First-principles data

SnTe₂ in Pa3̄; r²SCAN; density of states within about 0.4 eV of the Fermi level 0.503 states/eV per atom
LuSc7Te in P-6; r²SCAN; density of states within about 0.4 eV of the Fermi level 1.018 states/eV per atom; energy of mixing from Lu8Te and Sc8Te in the P-62m structure 10.15 meV/atom
NbCo₂Al in P4/mmm; rSCAN; density of states within about 0.4 eV of the Fermi level 0.695 states/eV per atom
Nb₂WMo in P2/m; GGA-PBE; density of states within about 0.4 eV of the Fermi level 0.693 states/eV per atom